Simulation summary

Si64F [P-43m] by r²SCAN -> average Bader volume per Si atom 20.1 Å3, average Bader volume per F atom 10.5 Å3
Cs2MnP2Se6 [P21/c] by r2SCAN+rVV10 -> average Bader volume per Cs atom 37.9 Å3, average Bader volume per Mn atom 12.9 Å3, average Bader volume per P atom 14.2 Å3, average Bader volume per Se atom 35.1 Å3
V4ZnC2As [P-6m2] by r²SCAN -> average Bader volume per V atom 9.2 Å3, average Bader volume per Zn atom 18.1 Å3, average Bader volume per C atom 11.0 Å3, average Bader volume per As atom 17.6 Å3
rubidium osmium oxide Rb4OsO4 [I4/m] by r²SCAN -> average Bader volume per Rb atom 25.3 Å3, average Bader volume per Os atom 21.8 Å3, average Bader volume per O atom 16.0 Å3